Simulation summary

1. BaTl₂Se₂O₈ in #166: PBEsol bulk modulus K 37 GPa
2. RuAsTe in #4: PET-OMat-S (machine-learned potential) bulk modulus K 120 GPa
3. SrZrTeO6 in P312, at 6 GPa: HLE17 median optical transition energy 9.863 eV
4. MnAl₃ in #136, ε_biax = +1.6% in the (001) plane: PBEsol+SOC DOS near EF (about ±0.4 eV) 0.386 states/eV per atom, largest atomic spin magnetic moment 0.979 Bohr magnetons, maximum absolute local orbital moment 0.015 Bohr magnetons
5. CsPbI₃ in #63, ε_biax = +1.6% in the (001) plane: mTASK strong-absorption edge at α = 10 × 10⁴ cm⁻¹ 3.957 eV, reflectance at 589 nm 10.69 %, refractive index at a wavelength of 589 nm 1.972, optical constant k at λ = 589 nm 0.000, refractive index at a wavelength of 193 nm 0.944, optical constant k at λ = 193 nm 1.479; vs observed: unstrained CsPbI3 (phase not stated): refractive index 2.46 (at 435 nm)
6. K₂TaBr₆ in #225: PBEsol DOS near EF (about ±0.2 eV) 0.855 states/eV per atom
7. Bi₈Te₃ in #166, ε = -3% along [0001], all other strain components zero: rev-vdW-DF2 strain-induced change in total energy 4.806 meV/atom, uniaxial stress (+ tensile, − compressive) -1.518 GPa
8. ZrS₃ in #63, at 3 gigapascals: r2SCAN+D3(BJ) electron band mass 0.78 m_e
9. ScPt5Sn2 in I4/mmm: PET-OMAD-S (machine-learned potential) Voigt–Reuss–Hill shear modulus 33.59 GPa, Hill-averaged Young's modulus 94.29 GPa, elastic stiffness constant C11 215.7 GPa, elastic stiffness constant C12 135.5 GPa, elastic stiffness constant C13 145.7 GPa, elastic stiffness constant C33 182.7 GPa
10. Ba₆NiAu in #163, +0.75% shear deformation between [11̄00] and [0001]: HISS calculated energy band gap 0.00 eV
11. TeO2 in C2/c, +4.5% shear strain between [100] and [010]: mBEEF electron band mass 0.50 m_e
12. Cs₂NaTiCl₆ in #225, at 1.5 gigapascals: SOGGA11 magnetic moment per atom 0.10 μ_B/atom
13. Ti₂TaW₅ in #131: r²SCAN theoretical density 15.40 g/cc, mean nearest-neighbour distance 2.752 Å, lattice parameter a 6.360 Å, c-axis length 6.378 Å, mean distance d_avg of the 8 nearest atoms from the W site 2.756 Å
14. ZnNi₂Br₆ in #162, lattice fixed to that of CdNi₂Br₆: rVV10 electron band mass 1.39 m_e
15. AgCu2VSe4 in P-42m: HSE06 calculated direct gap Eg,dir 1.919 eV
16. CuPt-ordered Ga₂PAs in #160: LDA lowest zone-center optical phonon frequency (negative if imaginary) 69.27 1/cm
17. chalcopyrite CdSnP2 in I-42d, -1.5% biaxial strain in the (001) plane: SevenNet-l3i5 (machine-learned potential) cell volume per atom 25.9 Å³ per atom
18. HfSn2Te6 in C2/m, -1.5% uniaxial strain along [001], other dimensions held: MS-B86bl (remark: doubtful) DOS near EF (about ±0.2 eV) 0.489 states/eV per atom
19. MnNi₆Cu in #123: OFR2 (remark: doubtful: it includes the strain energy of another functional's geometry) formation energy per atom -0.05 eV atom⁻¹
20. C17H22B10 in P-1, at 0.5 GPa: AK13 (remark: doubtful) directional harmonic mean hole mass ⟨1/mh*⟩⁻¹ 7.749 m_e
21. Ga₇As₆Sb in #160: SevenNet-0 (machine-learned potential) lowest zone-center optical phonon frequency (negative if imaginary) 24.58 1/cm
22. Au8Zn2Ga in C2/m: WC calculated energy band gap 0.00 eV
23. CdHg₃Zn₄Se₈ in #156: Stillinger-Weber (force field) (remark: without LO-TO splitting) top zone-centre optical mode 321 1/cm
24. MnCr₂PbSe₆ in #146: PBEsol cell volume per atom 21.3 Å³ per atom